Compound	Symmetry	Case	Method	Remark	Effective mass of electrons [m₀]
MgSO4	Cmcm	-1% biaxial strain in the (001) plane	DFT-r2SCAN	-	0.49
Rb2AgInCl6 double perovskite	-	-	DFT-PBEsol	-	0.26
ScYAl2O6	P-3m1	-2% biaxial strain in the (0001) plane	GLLB-SC	-	0.47
MgZnO2	R-3m, rhombohedral	under biaxial strain of +2% in the (0001) plane	mBJ	-	0.38
WMo3Te8	Imm2, orthorhombic	-	r2SCAN+rVV10	doubtful	0.48
rock-salt LiBr	Fm-3m	-	DFT (LDA)	-	0.34
HfSi2O6	C222, orthorhombic	-	DFT-PBEsol	-	0.57
WMoO6	P21	-	DFT (LDA)	doubtful	0.43
MgGeO2	P4/nmm, tetragonal	-	WC	-	0.44
calcite-type ScBO3	-	shear strain of +2.4% between the [0001] and [1-100] directions	vdW-DF-cx	doubtful	1.37
YScGa2N4	R-3m	-	DFT-PBE	-	0.31
Tl2SnCl6	Fm-3m, cubic	-	DFT-r2SCAN	-	0.48
SnSiS4	P2	-	PBE+D3(BJ)	doubtful	0.68
GeSi4C5	I-4, tetragonal	-	MS2	doubtful	0.30
TiZrO4	R-3m	-	DFT-PBEsol	-	0.92
GeSi2	P-3m1, trigonal	+2.4% [1-100] uniaxial strain	DFT-PBE	-	0.29